First-principles data

compound  symmetry  case  method  largest lasting moment of a d shell in the paramagnet [μB]  largest instantaneous moment of a d shell [μB]  mass enhancement of the quasiparticles
ordered Ge0.5Si0.5NbSb  P-4m2, No. 115  -  PBEsol+DMFT  0.047  1.719  1.074
Sc2RuCd2  I4/mmm  -  PBEsol+DMFT  0.060  1.446  1.034
Ti2MoVN4  P3m1  on the lattice of Cr2MoVN4  PBEsol+DMFT  0.305  1.771  1.243
Hf3NbC2N2  P-6m2, No. 187  in the unit cell of Hf3ZrC2N2  PBEsol+DMFT  0.037  1.592  1.025